Simulation summary

Nb2TaMo in C2/m, on the lattice of Nb2WMo by HSE06 hybrid DFT -> density of states N(E) averaged over approximately E$_F$ ± 0.2 eV 0.949 states/eV per atom, mean Fermi speed 6.262 10⁵ m/s
cubic F$_6$SrTi in Fm$\bar{3}$m by r2SCAN meta-GGA (remark: doubtful) -> direction-averaged hole mass m$_h$ (harmonic mean) 6.456 m_e
MoPd4 in R-3m by SevenNet-0 (machine-learned potential) (remark: without LO-TO splitting) -> highest phonon wavenumber at q = 0 (without LO–TO splitting) 238 cm⁻¹
hexagonal Al$_3$Ge$_2$Mg$_3$Zn in P$\bar{6}$2m by DFT (PBEsol) -> density of states N(E) averaged over approximately E$_F$ ± 0.2 eV 0.273 states/eV per atom
monoclinic As$_3$Li in C2/m by r2SCAN meta-GGA -> density of states N(E) averaged over approximately E$_F$ ± 0.2 eV 0.316 states/eV per atom, mean Fermi speed 7.406 10⁵ m/s
rhombohedral ordered AlP$_{0.25}$As$_{0.5}$Sb$_{0.25}$ in R3m by DFT (PBEsol) (remark: without LO-TO splitting) -> highest phonon wavenumber at q = 0 (without LO–TO splitting) 431 cm⁻¹
cubic AlMn$_3$ in Fm$\bar{3}$m by SevenNet-l3i5 (machine-learned potential) (remark: not the ground state) -> atomic volume 11.6 A^3/atom
hexagonal BK$_3$O$_3$ in P6$_3$/m by MACE-MPA-0+D3(BJ) (machine-learned potential) -> c$_{44}$ 6.97 GPa, isotropic Poisson ratio (VRH) 0.332, longitudinal sound speed in the polycrystalline material 4.103 km s⁻¹, isotropic aggregate V$_S$ 2.059 km s⁻¹, Θ$_D$ (elastic) 240.2 K
hexagonal ordered Si$_{0.5}$Ge$_{0.5}$ in P$\bar{6}$m2, +2.4% shear strain between [0001] and [11-20] by HSE06 hybrid DFT -> lowest Γ-point phonon frequency excluding acoustic modes (imaginary reported as negative) 67.11 cm⁻¹
trigonal Hf$_2$PtSe$_6$ in P$\bar{3}$m1 by optB88-vdW -> ΔH$_f$ -1.09 eV per atom
NaLiCuPS4 in I-4, +0.8% biaxial strain in the (001) plane by r2SCAN meta-GGA -> calculated direct gap E$_g$,dir 2.286 eV
orthorhombic ordered Mg$_{0.5}$Hg$_{0.25}$Zn$_{0.25}$Te in Pmm2, +0.8% biaxial strain in the (100) plane by DFT (PBEsol) -> calculated direct gap E$_g$,dir 0.884 eV